Simulation summary

With PET-OMAD-S (machine-learned potential), we obtain for rock-salt VC (Fm-3m) (remark: without LO-TO splitting) a top zone-centre optical mode of 574 cm^-1.
Calculations on Ti3Ge2Si (P63/mmc) with PET-MAD-S 1.6 (machine-learned potential) (remark: without LO-TO splitting) yield a top zone-centre optical mode of 382 cm^-1.
Calculations on Pb₂CGe (R3m) (on the lattice of Sn2CGe) with DFT (PBEsol) yield an average nearest-neighbor distance of 2.329 Å and an average distance from the Pb site to its first coordination shell of 2.298 Å.
Calculations on PtNi₃Si₄ (Pmc2₁) (+2% uniaxial strain along [100], other dimensions held) with DFT (PBE) (remark: doubtful) yield an E(ε) − E(0) of 3.451 meV per atom.